Calculated properties

Crystal & Symmetry & Case & expt. & Method & Remark & Formation energy [eV/atom] \\
\hline
TaWTe$_4$ & - & freestanding sheet & - & DFT (PBE) & - & -0.2 \\
Al3PAsSb & Cm & - & - & DFT-LDA & doubtful: it includes the strain energy of another functional's geometry & -0.4 \\
DyNi5Al & Pnma & - & - & DFT (PBE) & - & -0.4 \\
HfSi4C5 & R3m & - & - & PET-OMat-S (machine-learned potential) & - & -0.1 \\
lead diiodide (PbI$_2$) & - & freestanding sheet & - & r2SCAN meta-GGA & - & -0.9 \\
ordered Cs$_{0.5}$Li$_{0.5}$TaO$_3$ & Amm2 & - & - & MACE-MPA-0 (machine-learned potential) & - & -2.7 \\
perovskite-type GdRh$_3$B & - & - & - & MACE-MPA-0 (machine-learned potential) & - & -0.8 \\
ErLa$_2$Mn$_8$C$_6$ & Fmmm & - & - & DFT (PBE) & - & -0.1 \\
LiCaAgAl & F-43m & - & - & PET-OMAD-S (machine-learned potential) & - & -0.2 \\
zinc(II) sulfide (ZnS) & P3m1 & - & ZnS (sphalerite, F-43m): formation enthalpy -202.9 kJ/mol (298 K) & r2SCAN meta-GGA & - & -1.0 \\
Hf$_2$Zr$_2$N$_3$ & R3m & - & - & AM05 & doubtful: it includes the strain energy of another functional's geometry & -1.8 \\
AlBSb$_2$ & R3m & - & - & DFT (PBEsol) & - & 0.3 \\
YAl$_3$O$_6$ & R3 & - & - & revPBE & doubtful: it includes the strain energy of another functional's geometry & -2.9 \\
ordered W$_{0.5}$Mo$_{0.5}$B & I$\bar{4}$m2 & - & - & DFT (PBEsol) & - & -0.5 \\
ordered Zr$_{0.75}$Hf$_{0.25}$ & Pm$\bar{3}$m & - & - & DFT (PBEsol) & - & 0.0 \\
PbCdTe$_2$ & R$\bar{3}$m & - & - & DFT (PBEsol) & - & -0.3 \\